Calculated properties

Cs2RbF3 (I4/mmm); DFT (r2SCAN); √⟨u²⟩ per Cartesian component for Cs at 0 K 0.048 angstrom; √⟨u²⟩ per Cartesian component for Rb at 0 K 0.056 angstrom; √⟨u²⟩ per Cartesian component for F at 0 K 0.081 angstrom
tetragonal BiCu2O4 (#88); DFT (r2SCAN); √⟨u²⟩ per Cartesian component for Bi at 0 K 0.032 angstrom; √⟨u²⟩ per Cartesian component for Cu at 0 K 0.038 angstrom; √⟨u²⟩ per Cartesian component for O at 0 K 0.058 angstrom
Ge3Si2O(PO4)6 (P-31c); DFT (r2SCAN); √⟨u²⟩ per Cartesian component for Ge at 0 K 0.034 angstrom; √⟨u²⟩ per Cartesian component for Si at 0 K 0.040 angstrom; √⟨u²⟩ per Cartesian component for P at 0 K 0.038 angstrom; √⟨u²⟩ per Cartesian component for O at 0 K 0.058 angstrom
NaCu2O2 (Pnma); DFT (r2SCAN); √⟨u²⟩ per Cartesian component for Na at 0 K 0.061 angstrom; √⟨u²⟩ per Cartesian component for Cu at 0 K 0.045 angstrom; √⟨u²⟩ per Cartesian component for O at 0 K 0.056 angstrom
tetragonal Ag2MgSe4Sn (#82); r²SCAN+rVV10; √⟨u²⟩ per Cartesian component for Ag at 0 K 0.059 angstrom; √⟨u²⟩ per Cartesian component for Mg at 0 K 0.063 angstrom; √⟨u²⟩ per Cartesian component for Sn at 0 K 0.041 angstrom; √⟨u²⟩ per Cartesian component for Se at 0 K 0.049 angstrom
tetragonal hexalithium disilicate (#113); DFT (r2SCAN); √⟨u²⟩ per Cartesian component for Li at 0 K 0.084 angstrom; √⟨u²⟩ per Cartesian component for Si at 0 K 0.041 angstrom; √⟨u²⟩ per Cartesian component for O at 0 K 0.059 angstrom
CaNiGe2O6 (C2/c); r²SCAN+U; √⟨u²⟩ per Cartesian component for Ca at 0 K 0.048 angstrom; √⟨u²⟩ per Cartesian component for Ni at 0 K 0.040 angstrom; √⟨u²⟩ per Cartesian component for Ge at 0 K 0.035 angstrom; √⟨u²⟩ per Cartesian component for O at 0 K 0.056 angstrom
orthorhombic F2Se3SnSr2 (#62); DFT (r2SCAN); √⟨u²⟩ per Cartesian component for Sr at 0 K 0.044 angstrom; √⟨u²⟩ per Cartesian component for Sn at 0 K 0.039 angstrom; √⟨u²⟩ per Cartesian component for Se at 0 K 0.047 angstrom; √⟨u²⟩ per Cartesian component for F at 0 K 0.066 angstrom
tetragonal B3Mn5 (#140); DFT (r2SCAN); √⟨u²⟩ per Cartesian component for Mn at 0 K 0.036 angstrom; √⟨u²⟩ per Cartesian component for B at 0 K 0.056 angstrom
orthorhombic aluminum orthoarsenate (#65); DFT (r2SCAN); √⟨u²⟩ per Cartesian component for Al at 0 K 0.042 angstrom; √⟨u²⟩ per Cartesian component for As at 0 K 0.030 angstrom; √⟨u²⟩ per Cartesian component for O at 0 K 0.048 angstrom
monoclinic CuLaTe2 (#14); r²SCAN+rVV10; √⟨u²⟩ per Cartesian component for La at 0 K 0.038 angstrom; √⟨u²⟩ per Cartesian component for Cu at 0 K 0.055 angstrom; √⟨u²⟩ per Cartesian component for Te at 0 K 0.039 angstrom
tetragonal thorium nitride chloride (#129); DFT (r2SCAN); √⟨u²⟩ per Cartesian component for Th at 0 K 0.027 angstrom; √⟨u²⟩ per Cartesian component for N at 0 K 0.053 angstrom; √⟨u²⟩ per Cartesian component for Cl at 0 K 0.059 angstrom